Simulation summary

Mo(110) (clean surface), reaction MoCp2H2 → MoH(C5H5)2* + H* (MoCp2H2 = bis(cyclopentadienyl)dihydridomolybdenum) at a full inhibitor layer of acetic acid (bound by AcOH → C2H3O* + O* + ½ H2; 3.9 per nm²), less one molecule per cell,, lateral cell area: 1.54 nm² by optB88-vdW//r2SCAN+rVV10 (remark: not checked against measurements; the inhibitors move aside, over an unknown barrier) -> reaction energy (from the separated reactants to the adsorbed products) -0.91 eV
amorphous In-Ga mixed oxide with a molar In-to-Ga ratio of 1:2, H atom (neighbours Ga at 1.72 Å (which has 4 O), Ga at 1.82 Å (4 O); nearest O at 2.31 and 2.41 Å) at an O vacancy holding one H (charge +1; as H on metal; the missing O was bonded to 4 Ga; nearest metals Ga at 1.8 Å, Ga at 2.0 Å, Ga at 2.2 Å, Ga at 2.2 Å and Ga at 3.3 Å) by LAK on r2SCAN geometries (remark: such values missed their lab check, which had only other elements; a learned potential made the glass) -> quadrupole coupling C_Q of ²H -0.041 MHz, field-gradient asymmetry η 0.61